- HfFe2BaO6 (space group R3, #146), +1% biaxial strain in the (10-10) plane: PBE cell volume per atom 13 A^3/atom
- Sn2Ni2La (space group I4/mmm, #139): PBEsol cell volume per atom 20 A^3/atom
- RuSi2 (space group Fm-3m, #225): optB88-vdW cell volume per atom 15 A^3/atom
- Sc2Ge2Te5 (space group P-3m1): LDA cell volume per atom 27 A^3/atom